When the gas-phase dissociation W(CO)4(NMe3)⁺ (rearranged) → W(CO)4 + NMe3⁺ is calculated with ωB97M-V//ωB97X-D3(BJ) (remark: not checked against measurements; far from the other functionals), the dissociation energy at 0 K is 2.66 eV.
When O located at the Σ5 (001) twist grain boundary of fcc Al (most stable solute configuration, Γ = 1/0.80 atoms/nm²) is calculated with r²SCAN, the shortest O-Al distance from the solute is 1.88 Å and the Voronoi volume of the O solute is 10.6 Å³.
When SiHCl2 adsorbed on Si-terminated CoSi2(111) precovered with 2.7 Me-amd per nm² (1.49 nm² cell, Me-amd: N,N'-dimethylacetamidinate) is calculated with rev-vdW-DF2 (remark: this method missed its lab check on clean surfaces; the layer has a lower arrangement that the search missed; the clean surface's cell may differ in width), the change in adsorption energy from the clean surface (positive if weaker) is -0.07 eV.
When an In atom (bonded to 4 O and 1 H; to 5 O without the defect; 1.85 Å from the defect) at an O vacancy holding one H (charge -1; as H on metal; the missing O was bonded to 2 In, 1 Ga and 1 Zn; nearest metals In at 1.8 Å, Zn at 1.9 Å, Ga at 2.3 Å, In at 2.6 Å and Zn at 3.0 Å) in non-crystalline InGaZnO4 is calculated with LAK on r²SCAN geometries (remark: such values missed their lab check, which had only other elements; a learned potential made the glass; it may ionize in a larger cell; metals trap two of the electrons, and in HSE06 such forms are almost never as stable as charge +1; the sign means little, as η is near 1), the quadrupole coupling C_Q of ¹¹⁵In is 197 MHz.
When the reaction F* + H* → HF(g) (recombinative desorption) at the two atoms of one dimer (Ge-F and Ge-H) on otherwise chlorine-terminated Si(001)-2×1 surface (2.36 nm² surface cell) is calculated with transition-state theory on r²SCAN+rVV10 (remark: this method missed its lab check on barriers), the log10 of the rate constant of crossing the barrier in s⁻¹ (400 °C) is 0.6, the log10 of the rate constant of crossing the barrier in s⁻¹ (600 °C) is 3.5, the log10 of the rate constant of crossing the barrier in s⁻¹ (800 °C) is 5.4 and the log10 of the rate constant of crossing the barrier in s⁻¹ (1000 °C) is 6.6.
We ran r²SCAN on a pair made of interstitial H and a substitutional Se impurity at the S site in molybdenite (MoS2) [P63/mmc, hexagonal] (2H polytype, at the measured lattice, charge +1, atom: S with 1 H at 1.37 Å and 3 Mo at 2.37 Å, 1.4 Å from the defect) and found that its Bader charge of S (ground state) is -0.51 e and its change in the Bader charge of S (from the perfect crystal) is 0.11 e.
When the reaction O-H* + O-AlCl2* → (O)2AlCl* + HCl (later ligand exchange; following O-H* + AlCl3 → O-AlCl2* + HCl; the grafted Al is bonded to one O and one OH of the surface) on hydroxylated hexagonal La2O3(0001) surface with 10.0 OH/nm² (surface cell area 1.20 nm²) is calculated with rev-vdW-DF2//r²SCAN+rVV10 (remark: r2SCAN+rVV10 missed its lab check on barriers; the products lie above the transition state; the saddle covers only part of the step), the overall barrier (largest rise from any state to a later one, desorption included) is 2.02 eV.
We ran harmonic transition-state theory on optB88-vdW//rev-vdW-DF2 on the SiH3N(CH3)2* → SiH2N(CH3)2* + H* step on Si-terminated NiSi2(111) at a CH2CHCH2 precoverage of 5.2 nm⁻² (1.15 nm² surface supercell) (remark: the same calculation in rev-vdW-DF2 missed its lab check on clean surfaces' barriers; the layer has a lower arrangement that the search missed; the surface itself rearranges; the search may have missed a lower arrangement of the layer; the barrier may be too low, as DFT didn't follow the whole path; may be too fast, as any rise to the separated fragments isn't counted) and found that its log10 of the reaction probability per collision from the gas (300 °C, if the layer doesn't block it) is -16.7.
We ran PBE0-D3(BJ) on r²SCAN+rVV10 geometries on one NH3 molecule in glassy GeSe2 (lowest-energy interstitial site of one cell, centre 3.22 Å from the nearest pristine host atom, shortest contact with the host N···Ge 2.15 Å) (remark: not checked against measurements; a learned potential made the glass; bonds of the glass change) and found that its solution energy (from the free gas, negative if bound) is -1.00 eV.
When the reaction O-H* + Si2Cl6 → O-Si(SiCl3)Cl2* + HCl (first ligand exchange; SiCl3 = trichlorosilyl) on hydroxylated monoclinic ZrO2(-111), with 2.3 terminal OH, 2.3 bridging OH and 2.3 H2O per nm² (1.33 nm² cell) is calculated with r²SCAN+rVV10 (remark: other bonds change too; the saddle covers only a later part of the step), the change in the cell's outward dipole (at the transition state, from the surface before the step) is -0.11 e Å, the Hirshfeld charge of the reacting O atom (at the transition state) is -0.34 e, the Hirshfeld charge of the reacting H atom (at the transition state) is 0.08 e, the Hirshfeld charge of the reacting Si atom (at the transition state) is 0.32 e and the Hirshfeld charge of the reacting Cl atom (at the transition state) is -0.04 e.
We ran ωB97M-V/C-PCM//B3LYP-D4 on Ge–Si bond scission in aqueous GeH(SiH3)(OH)-SiH3, a molecular model of SiGe, by H2O with the aid of NH3 (3 added explicit waters, c(etchant) = 1 mol/L, along the associative path) (remark: this method missed its lab check; the change with temperature is unreliable; ωB97M-V's barriers for Ge and SiGe are far above those from measured etch rates) and found that its log10 of the Eyring rate per bond in s⁻¹ (80 °C, 1 mol/L of etchant) is -7.6.
We ran r²SCAN on a Zn atom (bonded to 4 O; 3.42 Å from the defect) (the lower in shift of 2 such) at an O vacancy with one H 2.5 Å away (charge -1; as H on metal; the missing O was bonded to 1 Ga and 2 Zn; the metals nearest to the vacant site are Zn at 1.3 Å, Ga at 1.7 Å, Ga at 2.8 Å, Zn at 2.9 Å and Zn at 3.4 Å) in amorphous InGaZnO_x (In/Ga/Zn molar ratio 1/3/6) (remark: not checked against measurements; a learned potential made the glass; metals trap two of the electrons, and in HSE06 such forms are almost never as stable as charge +1; without the cell's charged background, about 0.2 eV higher per unit of positive charge; with the core hole its sign may differ) and found that its initial-state Zn 1s binding-energy shift (relative to its element's mean in the defect-free film) is -0.06 eV and its initial-state Zn 1s binding-energy shift (relative to the same atom without the defect) is 0.14 eV.
When α-In2Se3-structured In2S3 bilayer, face to face through the fourfold sides, AcBbA BcCaB → AcBbA CaAbC sliding (+2% equibiaxial strain, bottom-up stacking notation, uppercase anions) is calculated with HSE06-D3(BJ) on r²SCAN+rVV10 geometries (remark: not checked against measurements; a layer's own planes slip at some shifts, so it may keep its form only by symmetry), the change in the electrostatic potential step (vacuum above minus below) is -83.7 mV and the switchable 2D polarization (half the magnitude of the change in the vertical dipole per area) is 0.371 pC/m.
When dissociation of adsorbed AlH(CH3)2 into Al(CH3)2* and H* on Al-terminated RuAl(100) bearing 2.5 acetylacetonate per nm² (1.61 nm² cell, acac: acetylacetonate) is calculated with harmonic transition-state theory on rev-vdW-DF2 (remark: this method missed its lab check on clean surfaces' barriers; the barrier may be too high, as the path starts above the reactants' lowest state; the layer rearranges into a higher form than its reference, and a lower one may exist), the log10 of the forward rate constant in s⁻¹ (200 °C) is -2.8, the log10 of the forward rate constant in s⁻¹ (300 °C) is 0.1, the log10 of the forward rate constant in s⁻¹ (400 °C) is 2.2, the log10 of the backward rate constant in s⁻¹ (300 °C, per site at unit coverages) is 0.3 and the log10 of the reaction probability per collision from the gas (300 °C, if the layer doesn't block it) is -6.2.
When an extra oxygen atom in an interstitial position near the Al2O3/SiC(0001) boundary (4H polytype) (Al2O3/4H-SiC interface 2 (C face, (000-1)), 5.0 Å into the 4H-SiC, bonded to 1 C and 2 Si for q = +2, to 3 Si for q = -2) is calculated with HSE06 (remark: one site in one model; this method missed its lab check), the transition level above valence band of 4H-SiC (+1/0) is 0.13 eV, the transition level below conduction band of 4H-SiC (+1/0) is 3.01 eV, the transition level above valence band of amorphous Al2O3 (+1/0) is 2.68 eV and the transition level below conduction band of amorphous Al2O3 (+1/0) is 2.76 eV.
We ran r²SCAN+rVV10 on Ba:Hf0.5Zr0.5O2 in the antipolar Pbca phase, 3.12 cation% Ba, with compensating V_O on 1.56% of O sites (on a (111) polar-phase template at +3% epitaxial strain, in its own energetically favored orientation, one Zr16Hf15BaO63 quasirandom configuration) and found that its effective coordination number of Ba is 7.7, its mean bond length of Ba is 2.649 Å, its effective coordination number of Hf is 6.6, its mean bond length of Hf is 2.144 Å, its effective coordination number of Zr is 6.5 and its mean bond length of Zr is 2.162 Å.